Simulation summary

Task: estimate the LDA+U result for Ta₂Co₂AlSb (I-42d, tetragonal).
Answer: harmonic mean of the directional hole effective masses 0.492 m0

Task: estimate the DFT (r2SCAN) result for the (11-20) surface of CsLaSTe (R3m) (8.9 Å film).
Answer: calculated E_gap 2.30 eV

Task: estimate the rVV10 result for an arsenic substitutional on sulfur (next to 3 W) in TaWS₂Se₂ (R3m, rhombohedral) (25% As doping).
Answer: N(E) within ~0.4 eV of E_F 0.577 states/eV per atom

Q: What does DFT-PBEsol give for Zr substituting for La in LaAg4Zn (F-43m) (1 in 4)?
A: The N(E) within ~0.4 eV of E_F is 0.477 states/eV per atom.